DFT results

When Ga2BAs3 (Cc) is calculated with r2SCAN meta-GGA, the formation enthalpy is -0.24 eV per atom.